| Crystal | Space group | Case | Functional | Remark | Substitution energy E_sub [eV] |
|---|---|---|---|---|---|
| YAuO | P4/nmm | Zr substituting for Y, 1 in 8 | PBEsol | - | 0.6 |
| A15 Nb3Ge | - | Rh incorporated on the Ge sublattice (Rh_Ge), substitution level 1/8 | HSE06 | - | -0.1 |
| GaIn5P2Sb4 | No. 25 | Mg incorporated on the In sublattice (Mg_In) (site 4 of 5), substitution level 1/10 | r2SCAN+D3(BJ) | doubtful: it includes the strain energy of another functional's geometry | 0.1 |
| Al3GaPAs3 | No. 156 | Ge incorporated on the P sublattice (Ge_P), substitution level 1/4 | LDA | doubtful: it includes the strain energy of another functional's geometry | 2.1 |